Calculations on an In atom (neighbours O at 2.05, 2.16, 2.20, 2.21, 2.28 and 2.30 Å; nearest metal Zn at 2.73 Å; 4.7 Å from the defect) at an O vacancy (charge +1; the missing O was bonded to 1 In, 1 Ga and 2 Zn; nearest metals Ga at 1.7 Å, In at 2.4 Å, Zn at 2.4 Å, Zn at 2.9 Å and Zn at 3.4 Å) in a-InGaZnO4 model prepared by cooling at 270 K/ps with r²SCAN (remark: a learned potential made the glass; the structure isn't a minimum in HSE06; this form is never the stable one in HSE06) yield a net s spin on the atom (in its PAW sphere) of 0.001 electrons, a net p spin on the atom (in its PAW sphere) of 0.001 electrons and a net d spin on the atom (in its PAW sphere) of 0.001 electrons. Calculations on an In atom (neighbours O at 2.06, 2.15, 2.15 and 2.35 Å; H at 1.86 Å; nearest metal Ga at 2.92 Å; 1.86 Å from the defect) at an O vacancy holding one H (charge 0; as H on metal; the missing O was bonded to 2 In and 1 Ga; nearest metals Zn at 1.7 Å, Ga at 1.9 Å, In at 2.4 Å, In at 2.5 Å and In at 3.8 Å) in a-In–Ga–Zn–O with cation ratio In:Ga:Zn = 1:2:1 with HSE06 on r²SCAN geometries (remark: a learned potential made the glass; it may ionize in a larger cell; this form is never the stable one in HSE06) yield a net s spin on the atom (in its PAW sphere) of 0.071 electrons, a net p spin on the atom (in its PAW sphere) of 0.048 electrons and a net d spin on the atom (in its PAW sphere) of 0.007 electrons.